DFT results

compound	space group	case	method	remark	result
titanium bismuth aluminum oxide (TiBiAl$_{2}$O$_{6}$)	R3	-	GGA-PBE	-	N(E) within ~0.2 eV of E$_{F}$ 0.510 states/eV per atom; spin polarisation near the Fermi level 99.93 %; largest single-site spin moment (m$_{max}$) 0.683 μB
WMoCSi	Pmm2	-0.5% biaxial strain in the (100) plane	GGA-PBE	-	N(E) within ~0.2 eV of E$_{F}$ 0.465 states/eV per atom; average band velocity magnitude at E$_{F}$ 3.836 10⁵ m/s; energy difference ΔE with respect to the unstrained lattice 0.720 meV atom⁻¹; avg. in-plane stress (+ = tension) -1.427 GPa
beta-titanium	-	-	GGA-PBE	-	N(E) within ~0.2 eV of E$_{F}$ 2.308 states/eV per atom; average band velocity magnitude at E$_{F}$ 2.984 10⁵ m/s
gold gallium selenide (AuGaSe$_{2}$)	P3m1	-	GGA-PBE	-	N(E) within ~0.2 eV of E$_{F}$ 0.242 states/eV per atom; average band velocity magnitude at E$_{F}$ 3.703 10⁵ m/s
Zn6As3P	R-3m	-	LDA	-	N(E) within ~0.2 eV of E$_{F}$ 0.178 states/eV per atom
Ni-Ag-In compound Ni$_{3}$AgIn$_{6}$	P3m1	-	LAK	-	N(E) within ~0.2 eV of E$_{F}$ 0.229 states/eV per atom
Ir-Pt-Al compound IrPtAl$_{2}$	P4/mmm	-	WC	-	N(E) within ~0.2 eV of E$_{F}$ 0.241 states/eV per atom; average band velocity magnitude at E$_{F}$ 8.304 10⁵ m/s
PdPt3Si4	Amm2	+2% uniaxial strain along [010]	GGA-PBEsol	-	N(E) within ~0.2 eV of E$_{F}$ 0.139 states/eV per atom; energy difference ΔE with respect to the unstrained lattice 2.061 meV atom⁻¹; longitudinal stress in uniaxial tension (+) or compression (−) 2.176 GPa
S3 Sn1 Te1 Ti1	P3m1	-	LAK	doubtful	N(E) within ~0.2 eV of E$_{F}$ 0.144 states/eV per atom
Al1 B2 In1 N4	P-6m2	-	rev-vdW-DF2	doubtful	N(E) within ~0.2 eV of E$_{F}$ 0.087 states/eV per atom
zirconium hafnium sulfide (ZrHfS$_{4}$)	P-6m2	in the unit cell of ZrMoS$_{4}$	LDA	doubtful	N(E) within ~0.2 eV of E$_{F}$ 0.153 states/eV per atom
Pd-Pt compound Pd$_{3}$Pt$_{5}$	I4/mmm	-	GGA-PBE	-	N(E) within ~0.2 eV of E$_{F}$ 1.897 states/eV per atom
Ti-Ir-Cu compound Ti$_{2}$IrCu	P4/mmm	in the unit cell of Ti$_{2}$CoCu	GGA-PBEsol	-	N(E) within ~0.2 eV of E$_{F}$ 0.836 states/eV per atom; average band velocity magnitude at E$_{F}$ 2.304 10⁵ m/s
ZnAl2	P-3m1	-2% biaxial strain in the (0001) plane	GGA-PBE	-	N(E) within ~0.2 eV of E$_{F}$ 0.355 states/eV per atom; average band velocity magnitude at E$_{F}$ 12.56 10⁵ m/s; energy difference ΔE with respect to the unstrained lattice 9.070 meV atom⁻¹; avg. in-plane stress (+ = tension) -4.079 GPa
tungsten tin oxide (WSnO$_{4}$)	Cmmm	-	GGA-PBE	-	N(E) within ~0.2 eV of E$_{F}$ 0.420 states/eV per atom
Pd-Ga compound PdGa$_{2}$	I4/mcm	-	GGA-PBEsol	-	N(E) within ~0.2 eV of E$_{F}$ 0.399 states/eV per atom